Simulation summary

Within optB88-vdW, a (100)-oriented surface of orthorhombic Pt3Si (13.8 Å film) is found to have a density of states within about 0.2 eV of the Fermi energy of 0.433 states/eV per atom.

A (001)-oriented surface of Bi2 Ca1 Sn2 (Cmcm, No. 63) (9.2 Å film) was studied in r2SCAN meta-GGA, where its density of states within about 0.2 eV of the Fermi energy equals 0.431 states/eV per atom.

Within DFT (PBEsol), the (10-10) surface of Y3PTe2 (P-3m1) (7.1 Å film) is found to have a density of states within about 0.2 eV of the Fermi energy of 0.846 states/eV per atom.

Within WC, a (100)-oriented surface of Pt1 Rh2 (I4/mmm, No. 139) (6.8 Å film) is found to have a density of states within about 0.2 eV of the Fermi energy of 1.863 states/eV per atom.

A (0001)-oriented surface of Ga2 Pt2 Sc1 Zn2 (R-3m, No. 166) (20.7 Å film) was studied in HSE06 hybrid DFT, where its density of states within about 0.2 eV of the Fermi energy equals 0.366 states/eV per atom.

The (100) surface of BaPtPdIn2 (P4/nmm) (4.7 Å film) was studied in MS0 (remark: doubtful), where its density of states within about 0.2 eV of the Fermi energy equals 0.452 states/eV per atom.

A freestanding sheet of Mo1 Nb1 Se6 W1 (Cm, No. 8) (1 layer) was studied in r2SCAN+D3(BJ)-ATM, where its density of states within about 0.2 eV of the Fermi energy equals 0.473 states/eV per atom.

Within TM, TlSe-type In0.5Ga0.5Se is found to have a density of states within about 0.2 eV of the Fermi energy of 0.096 states/eV per atom.

Within DFT (PBEsol), a (110)-oriented surface of Mo1 N1 Ta1 (P4/nmm, No. 129) (8.7 Å film) is found to have a density of states within about 0.2 eV of the Fermi energy of 0.476 states/eV per atom.

A (100)-oriented surface of Bi1 Mg8 (I4/mmm, No. 139) (19.4 Å film) was studied in r2SCAN meta-GGA (remark: doubtful), where its density of states within about 0.2 eV of the Fermi energy equals 0.371 states/eV per atom.

Within r2SCAN meta-GGA, a (001)-oriented surface of Ge1 Nb1 Sc1 (P4/nmm, No. 129) (14.8 Å film) is found to have a density of states within about 0.2 eV of the Fermi energy of 0.868 states/eV per atom.

Within HSE12s, a (110)-oriented surface of Al3 Co2 Pd1 (P4/mmm, No. 123) (7.9 Å film) (remark: doubtful: the cells may be in different spin or electronic states, so their differences needn't come from the stated change) is found to have a density of states within about 0.2 eV of the Fermi energy of 0.315 states/eV per atom, a spin polarisation of the electronic states near the Fermi level of -5.92 % and a maximum spin magnetic moment on a single atom of 1.927 Bohr magnetons.

Within mTASK, a (100)-oriented surface of Au1 Ga2 Pd2 (P4/mbm, No. 127) (10.7 Å film) (remark: doubtful) is found to have a density of states within about 0.2 eV of the Fermi energy of 0.402 states/eV per atom.

The (10-10) surface of Mg6Y2Zr (P6/mmm) (7.7 Å film) was studied in DFT (PBEsol), where its density of states within about 0.2 eV of the Fermi energy equals 1.243 states/eV per atom.

A (100) film of PdCu8 (about 12 Å thick ({110} on the underlying cubic axes)) was studied in MS-PBEl (remark: doubtful), where its density of states within about 0.2 eV of the Fermi energy equals 0.335 states/eV per atom.

Within r2SCAN meta-GGA, a (010)-oriented surface of Co1 Fe1 Pt2 (Cm, No. 8) (8.0 Å film) is found to have a density of states within about 0.2 eV of the Fermi energy of 0.728 states/eV per atom, a spin polarisation of the electronic states near the Fermi level of -66.49 % and a maximum spin magnetic moment on a single atom of 3.289 Bohr magnetons.

A freestanding sheet of Ga2 S2 Te1 (R-3m, No. 166) (2 layers) was studied in rVV10, where its density of states within about 0.2 eV of the Fermi energy equals 0.285 states/eV per atom.

The (010) surface of Cu6Zn5Al (Cmmm) (12.6 Å film) was studied in SOGGA, where its density of states within about 0.2 eV of the Fermi energy equals 0.296 states/eV per atom.

A (100)-oriented surface of Al1 La1 Mg1 Pd2 (P4/nmm, No. 129) (10.7 Å film) was studied in WC, where its density of states within about 0.2 eV of the Fermi energy equals 0.617 states/eV per atom.

Within r2SCAN meta-GGA, the (001) surface of NiPt (I41/amd) (7.6 Å film) is found to have a density of states within about 0.2 eV of the Fermi energy of 1.166 states/eV per atom, a spin polarisation of the electronic states near the Fermi level of -71.06 % and a maximum spin magnetic moment on a single atom of 1.024 Bohr magnetons.

A (110)-oriented surface of In1 Ni2 Zr2 (Cmmm, No. 65) (7.5 Å film) was studied in DFT-LDA, where its density of states within about 0.2 eV of the Fermi energy equals 1.056 states/eV per atom.

A (110)-oriented surface of Ca1 Zn5 Zr4 (P4/mmm, No. 123) (9.5 Å film) was studied in vdW-DF-C09, where its density of states within about 0.2 eV of the Fermi energy equals 0.896 states/eV per atom.

Within r2SCAN meta-GGA, a (100)-oriented surface of Ba1 Cu8 P4 (P-1, No. 2) (10.1 Å film) is found to have a density of states within about 0.2 eV of the Fermi energy of 0.360 states/eV per atom.

Within optB86b-vdW, a freestanding sheet of Cr1 Mn1 Se4 (P2/m, No. 10) (2 layers) is found to have a density of states within about 0.2 eV of the Fermi energy of 0.400 states/eV per atom, a spin polarisation of the electronic states near the Fermi level of 68.05 % and a maximum spin magnetic moment on a single atom of 2.958 Bohr magnetons.

The (110) surface of Mo4Rh5Zn (P4/mmm) (5.8 Å film) was studied in HSE06 hybrid DFT, where its density of states within about 0.2 eV of the Fermi energy equals 0.719 states/eV per atom.

A (100)-oriented surface of B1 C1 Co1 Zr1 (P4/nmm, No. 129) (10.1 Å film) was studied in HSE06 hybrid DFT, where its density of states within about 0.2 eV of the Fermi energy equals 0.256 states/eV per atom.

A (001)-oriented surface of Au1 Sb1 Sn1 (P2_13, No. 198) (13.3 Å film) was studied in TM (remark: doubtful), where its density of states within about 0.2 eV of the Fermi energy equals 0.319 states/eV per atom.

Within r2SCAN meta-GGA, a (110)-oriented surface of Au2 Mg1 Y1 (P4/mmm, No. 123) (7.2 Å film) is found to have a density of states within about 0.2 eV of the Fermi energy of 0.558 states/eV per atom.

A (110)-oriented surface of Al1 Fe1 Ru1 Ti1 (F-43m, No. 216) (6.3 Å film) was studied in r2SCAN meta-GGA (remark: doubtful), where its density of states within about 0.2 eV of the Fermi energy equals 0.820 states/eV per atom, its spin polarisation of the electronic states near the Fermi level equals -10.12 % and its maximum spin magnetic moment on a single atom equals 2.751 Bohr magnetons.

Cr2 Mo1 N4 Nb1 (P3m1, No. 156) was studied in DFT (PBEsol), where its density of states within about 0.2 eV of the Fermi energy equals 0.489 states/eV per atom, its isotropic shear modulus μ (Hill approximation) equals 231.0 GPa, its Young's modulus (Voigt–Reuss–Hill average) equals 570.9 GPa, its elastic stiffness c11 equals 622.0 GPa, its elastic stiffness c12 equals 198.4 GPa and its elastic stiffness c13 equals 199.8 GPa.

The (10-10) surface of In4PAs3 (R-3m) (3.4 Å film) was studied in r2SCAN meta-GGA (remark: doubtful), where its density of states within about 0.2 eV of the Fermi energy equals 0.384 states/eV per atom.

Within r2SCAN meta-GGA, a (100)-oriented surface of Ru5 V3 (Pbam, No. 55) (13.0 Å film) is found to have a density of states within about 0.2 eV of the Fermi energy of 0.627 states/eV per atom.